compound	space group	system	method	remark	result
β-Si₃N₄	-	P-on-Si substitution next to an interstitial O atom (P_{Si}–Oᵢ), charge 0, Cs symmetry, atom: the defect's P, with 1 O and 3 N as neighbours	r2SCAN	-	ωE (stiffest axis, all other atoms clamped) 762 1/cm; middle principal Einstein frequency of the atom with the rest of the lattice held fixed 641 1/cm; Einstein-oscillator wavenumber ν̃_E for one atom vibrating along its axis of smallest force constant in an otherwise rigid lattice 595 1/cm
ordered Hf₀.₅Zr₀.₅O₂	Pc	N-on-O substitution next to an Y-on-Hf substitution (NO–YHf), polar orthorhombic phase, Hf and Zr in alternate (001) planes, charge +2, at a 3-fold site of O, C1 symmetry, atom: the defect's N, with 2 O and 2 Zr as neighbours	r2SCAN	-	ωE (stiffest axis, all other atoms clamped) 804 1/cm; middle principal Einstein frequency of the atom with the rest of the lattice held fixed 580 1/cm; Einstein-oscillator wavenumber ν̃_E for one atom vibrating along its axis of smallest force constant in an otherwise rigid lattice 541 1/cm
ZnTe	F-43m	P on Te's site next to a vacancy of Te, charge +1, Cs symmetry, atom: the defect's P, with 4 Zn as neighbours	r2SCAN	-	ωE (stiffest axis, all other atoms clamped) 341 1/cm; middle principal Einstein frequency of the atom with the rest of the lattice held fixed 319 1/cm; Einstein-oscillator wavenumber ν̃_E for one atom vibrating along its axis of smallest force constant in an otherwise rigid lattice 281 1/cm
bromellite (BeO)	-	F-on-O substitution next to an interstitial H atom (F_{O}–Hᵢ), charge -2, Cs symmetry, atom: the defect's H, with 3 Be as neighbours	r2SCAN	-	ωE (stiffest axis, all other atoms clamped) 2027 1/cm; middle principal Einstein frequency of the atom with the rest of the lattice held fixed 1913 1/cm; Einstein-oscillator wavenumber ν̃_E for one atom vibrating along its axis of smallest force constant in an otherwise rigid lattice 1626 1/cm
argutite (GeO₂)	-	F-on-O substitution next to a Si-on-Ge substitution (FO–SiGe), charge +1, C2v symmetry, atom: the defect's Si, with 5 O and 1 F as neighbours	r2SCAN	-	ωE (stiffest axis, all other atoms clamped) 580 1/cm; middle principal Einstein frequency of the atom with the rest of the lattice held fixed 501 1/cm; Einstein-oscillator wavenumber ν̃_E for one atom vibrating along its axis of smallest force constant in an otherwise rigid lattice 496 1/cm
cubic CdTe	-	As-on-Te substitution next to a Cl-on-Te substitution (AsTe–ClTe), charge 0, Cs symmetry, atom: the defect's Cl, with 3 Cd as neighbours	HSE06 at r²SCAN's lattice	the structure may be metastable in r2SCAN	highest single-atom vibrational wavenumber in a 64-site cell with one k-point and all other atoms frozen 120 1/cm
zinc blende InP	-	Mg-on-In substitution next to an O-on-P substitution (MgIn–OP), charge 0, C3v symmetry, atom: the defect's O, with 1 Mg and 3 In as neighbours	r2SCAN	-	ωE (stiffest axis, all other atoms clamped) 329 1/cm; middle principal Einstein frequency of the atom with the rest of the lattice held fixed 268 1/cm; Einstein-oscillator wavenumber ν̃_E for one atom vibrating along its axis of smallest force constant in an otherwise rigid lattice 264 1/cm
alpha-SnO	-	N-on-O substitution next to an interstitial H atom (N_{O}–Hᵢ), charge 0, C1 but nearly Cs symmetry, atom: the defect's H, with 1 N as neighbours	r2SCAN	-	ωE (stiffest axis, all other atoms clamped) 3190 1/cm; middle principal Einstein frequency of the atom with the rest of the lattice held fixed 999 1/cm; Einstein-oscillator wavenumber ν̃_E for one atom vibrating along its axis of smallest force constant in an otherwise rigid lattice 546 1/cm
wurtzite GaN	P6₃mc	B-on-Ga substitution next to interstitial Ga (B_{Ga}–Gaᵢ), charge 0, Cs symmetry, atom: the defect's B, with 1 N and 2 Ga as neighbours	r2SCAN	-	ωE (stiffest axis, all other atoms clamped) 1218 1/cm; middle principal Einstein frequency of the atom with the rest of the lattice held fixed 659 1/cm; Einstein-oscillator wavenumber ν̃_E for one atom vibrating along its axis of smallest force constant in an otherwise rigid lattice 363 1/cm
cubic diamond (C)	-	substitutional Be dopant next to a substitutional O dopant (BeC–OC), charge -1, Cs symmetry, atom: the defect's Be, with 1 O and 3 C as neighbours	HSE06 at r²SCAN's lattice	-	ωE (stiffest axis, all other atoms clamped) 1009 1/cm
zinc blende GaAs	F4̄3m	As antisite on the Ga site next to a Be-on-Ga substitution (AsGa–BeGa), charge 0, Cs symmetry, atom: the defect's Be, with 4 As as neighbours	r2SCAN	-	ωE (stiffest axis, all other atoms clamped) 467 1/cm; middle principal Einstein frequency of the atom with the rest of the lattice held fixed 462 1/cm; Einstein-oscillator wavenumber ν̃_E for one atom vibrating along its axis of smallest force constant in an otherwise rigid lattice 433 1/cm
diamond-cubic Ge	-	substitutional B dopant next to a substitutional N dopant (BGe–NGe), at the measured lattice, charge 0, C3v symmetry, atom: the defect's B, with 3 Ge as neighbours	r2SCAN	-	ωE (stiffest axis, all other atoms clamped) 594 1/cm; middle principal Einstein frequency of the atom with the rest of the lattice held fixed 594 1/cm; Einstein-oscillator wavenumber ν̃_E for one atom vibrating along its axis of smallest force constant in an otherwise rigid lattice 338 1/cm
monoclinic HfO₂	P2₁/c	Si-on-Hf substitution next to a Si-on-Hf substitution (SiHf–SiHf), charge +1, C1 symmetry, atom: the defect's Si with the shorter distance to its nearest O, with 4 O as neighbours	r2SCAN	-	ωE (stiffest axis, all other atoms clamped) 631 1/cm; middle principal Einstein frequency of the atom with the rest of the lattice held fixed 623 1/cm; Einstein-oscillator wavenumber ν̃_E for one atom vibrating along its axis of smallest force constant in an otherwise rigid lattice 516 1/cm
diamond cubic Si	Fd-3m	S on Si's site next to Te on Si's site, charge 0, C3v symmetry, atom: the defect's S, with 3 Si as neighbours	RPBE at r²SCAN's lattice	-	highest single-atom vibrational wavenumber in a 64-site cell with one k-point and all other atoms frozen 266 1/cm
cubic magnesium oxide MgO	Fm3̄m	B-on-Mg substitution next to a Ti-on-Mg substitution (BMg–TiMg), charge +1, C1 symmetry, atom: the defect's B, with 3 O and 3 Mg as neighbours	r2SCAN	-	ωE (stiffest axis, all other atoms clamped) 1034 1/cm; middle principal Einstein frequency of the atom with the rest of the lattice held fixed 994 1/cm; Einstein-oscillator wavenumber ν̃_E for one atom vibrating along its axis of smallest force constant in an otherwise rigid lattice 640 1/cm
zinc-blende AlAs	F-43m	Be on Al's site next to O on As's site, charge 0, C3v symmetry, atom: the defect's Be, with 3 As as neighbours	r2SCAN	-	ωE (stiffest axis, all other atoms clamped) 536 1/cm; middle principal Einstein frequency of the atom with the rest of the lattice held fixed 535 1/cm; Einstein-oscillator wavenumber ν̃_E for one atom vibrating along its axis of smallest force constant in an otherwise rigid lattice 303 1/cm
BN	F-43m	C on B's site, charge -1, Cs symmetry, atom: the defect's C, with 3 N and 1 B as neighbours	r2SCAN	-	ωE (stiffest axis, all other atoms clamped) 1015 1/cm; middle principal Einstein frequency of the atom with the rest of the lattice held fixed 1005 1/cm; Einstein-oscillator wavenumber ν̃_E for one atom vibrating along its axis of smallest force constant in an otherwise rigid lattice 828 1/cm
monoclinic ZrO₂	P2₁/c	C-on-O substitution next to a Si-on-Zr substitution (CO–SiZr), charge +3, at a 3-fold site of O, C1 symmetry, atom: the defect's C, with 2 O, 1 Si and 1 Zr as neighbours	r2SCAN	-	ωE (stiffest axis, all other atoms clamped) 1055 1/cm; middle principal Einstein frequency of the atom with the rest of the lattice held fixed 913 1/cm; Einstein-oscillator wavenumber ν̃_E for one atom vibrating along its axis of smallest force constant in an otherwise rigid lattice 567 1/cm